| crystal | system | functional | remark | kinetic energy of the remaining atoms at the end of the simulation (637 fs) [eV] | ΔE_pot at end of run (637 fs) [eV] | E_diss (damping into the surrounding solid, end of the 637 fs run) [eV] |
|---|---|---|---|---|---|---|
| fluorinated monoclinic HfO2(-111), with 18.3 F per nm² | one impact of a neutral 5 eV Cl atom, incident along the normal, aimed at a point 0.1 Å from the highest Hf atom, on a line that passes 0.54 Å from F 1.8 Å above the top and 0.10 Å from Hf at the top, slab at 0 K | r2SCAN molecular dynamics | the total energy wasn't well conserved; the error in the total energy is over a tenth of the energy lost; one trajectory, not a mean | 1.27 | 1.12 | 2.73 |